Calculated properties

compound; space group; method; basal-plane ρλ [10⁻¹⁶ Ω m²]; c-axis resistivity–mean free path product [10⁻¹⁶ Ω m²]
LaAuGe; P6̄m2; r2SCAN; 27.91; 18.78